Computed values

Formula; Space group; Case; expt.; Functional; Remark; E_form [eV/atom]
samarium vanadate; I4_1/amd; -; -; PBE+U; -; -3.2
NiTlCaO4; P2_12_12_1; -; -; PBE+U; -; -1.6
WGeSiO6; P2; -; -; PBEsol; doubtful: it includes the strain energy of another functional's geometry; -1.9
B4N3P; Imm2; -; -; PET-OMat-S+D3(BJ) (machine-learned potential); -; -0.5
ordered Sn0.75Ge0.25Se; P4/mmm; -; -; PBEsol; -; -0.4
Mn3LiKO6; C2; -; -; r²SCAN+rVV10; doubtful: it includes the strain energy of another functional's geometry; -2.1
cubic lead zirconate; Pm-3m; input space group Pmmm, No. 47; -; PBEsol; -; -2.5
GaAl2P3; Cm; -; -; PET-OMat-S (machine-learned potential); -; -0.6
Sr2LaTaO6; R-3; -; -; r²SCAN; doubtful: it includes the strain energy of another functional's geometry; -3.3
TaWCN; Pmm2; -; -; MACE-MPA-0 (machine-learned potential); -; -0.5
ordered In0.25Al0.75P0.25As0.75; Cm; -; -; MACE-MPA-0 (machine-learned potential); -; -0.4
AlGa2SbAs2; Imm2; -; -; PBE+D4; -; -0.2
SbVSe4; P-6m2; -; -; PBE+D3(BJ); -; -0.3
MnCd3O4; Pm-3m; -; -; LDA; "not the ground state; doubtful: it includes the strain energy of another functional's geometry"; -1.1
Pd3Co5; C2/m; -; -; vdW-DF-cx; doubtful: it includes the strain energy of another functional's geometry; 0.1
Sb6Se2Te7; C2/m; -; -; rSCAN; doubtful: it includes the strain energy of another functional's geometry; -0.1
KSbCrO3; Imm2; -; -; PBE; doubtful: it includes the strain energy of another functional's geometry; -1.1
PdPtFeMn; Pmmm; -; -; PBEsol; not the ground state; -0.1
RuIrSe4; P2/m; -; -; LDA; doubtful: it includes the strain energy of another functional's geometry; -0.2
SnTiS4; P-3m1; -; -; LDA; doubtful: it includes the strain energy of another functional's geometry; -0.9
Al2PdGe2; P-3m1; -; -; LDA; -; -0.1
SnGe3; P-4m2; -; -; SevenNet-l3i5 (machine-learned potential); -; 0.0
Ta2O5; Pmmn; -; Ta2O5 (phase not stated): formation enthalpy = -2090.9 kJ/mol (298 K); LDA; -; -3.2
wurtzite AlSb; P63mc; started as wurtzite; AlSb (cubic, F-43m): formation enthalpy = -50.2 kJ/mol (298 K); PBE; -; -0.2
Tl2V3Y3C2; P-4m2; -; -; PET-OMat-S (machine-learned potential); -; -0.1
PbSi3Ge4; Amm2; -; -; PET-OMat-S+D3(BJ) (machine-learned potential); -; 0.2
W4Se7S; -; sheet; -; PET-OMat-S (machine-learned potential); -; -0.6
Hf2MgCaP4; P4/mmm; -; -; WC; doubtful: it includes the strain energy of another functional's geometry; -1.0
WTaSSe3; P3m1; -; -; optB88-vdW; doubtful: it includes the strain energy of another functional's geometry; -0.8
Cd2InFeO5; P63/mmc; -; -; PBE+U; -; -1.6
SiPdGe; P4/nmm; -; -; PBEsol; -; 0.0
ordered Cs3Cd0.5Zn0.5Cl5; I-42m; -; -; PBEsol; -; -1.8